Calculated properties

H_i near the a-HfO2/a-SiO2 interface, 0.7 Å from interface 2 in a-SiO2, bonded to 1 O for q = +1 and to 1 Hf for q = -1 by hybrid DFT (HSE06) (remark: one site in one model; the H stays a proton, with its electrons on the stack's own atoms; this method missed its lab check) → isotropic Hf-177 hyperfine coupling of the atom with the most spin (charge state 0) 185.0 MHz
O vacancy with added 2 H near the interface of amorphous HfO2 on monolayer WSe2, at a depth of 2.0 Å in amorphous HfO2 from interface 1 by HSE06+D3(BJ) (remark: one site in one model; this method missed its lab check) → isotropic Hf-177 hyperfine coupling of the atom with the most spin (charge state +1) 34.6 MHz
O vacancy near the interface between amorphous HfO2 and monolayer WS2, HfO2 on top, at a depth of 5.2 Å in amorphous HfO2 from interface 1, 4-fold coordinated by Hf by HSE06+D3(BJ) (remark: one site in one model; this method missed its lab check) → isotropic Hf-177 hyperfine coupling of the atom with the most spin (charge state +1) 101.1 MHz